Computed values

1. hexagonal HfMo2 (P63/mmc): DFT-r2SCAN density 11.43 g/cc, energy relative to competing phases 8 meV per atom, atomization energy per atom 6.03 eV per atom, density of states at the Fermi energy 0.55 per eV per atom; vs measured: HfMo2 (phase not stated): density = 11.5 g/cm³ (approximate)
2. orthorhombic Sr2Ag3Ga5 (Ibam): DFT-r2SCAN density 6.53 g/cc, energy relative to competing phases 27 meV per atom, atomization energy per atom 3.01 eV per atom, density of states at the Fermi energy 0.38 per eV per atom
3. MnScO3 (P63cm): DFT-r2SCAN density 4.50 g/cc, energy relative to competing phases -28 meV per atom, atomization energy per atom 6.15 eV per atom; vs measured: density = 4.48 g/cm³ (hexagonal, LuMnO3 type, X-ray)
4. α-copper(II) orthovanadate: r²SCAN+rVV10 density 4.62 g/cc, energy relative to competing phases 10 meV per atom, atomization energy per atom 5.20 eV per atom; vs measured: density = 4.5 g/cm³ (mcbirneyite, calculated from X-ray cell)
5. rhombohedral Ru4Ir5 (R-3m): DFT-r2SCAN density 18.12 g/cc, energy relative to competing phases 36 meV per atom, atomization energy per atom 6.77 eV per atom, density of states at the Fermi energy 0.93 per eV per atom
6. monoclinic HfZr2Sn4Sb2 (C2): DFT-r2SCAN density 8.80 g/cc, energy relative to competing phases 37 meV per atom, atomization energy per atom 4.40 eV per atom, density of states at the Fermi energy 0.33 per eV per atom
7. tetragonal ScTi2Co3 (P4/mmm): DFT-PBEsol density 6.57 g/cc, energy relative to competing phases -2 meV per atom, density of states at the Fermi energy 0.96 per eV per atom
8. tetragonal AgInSiS4 (I-4): DFT-r2SCAN density 3.71 g/cc, energy relative to competing phases 2 meV per atom, atomization energy per atom 3.77 eV per atom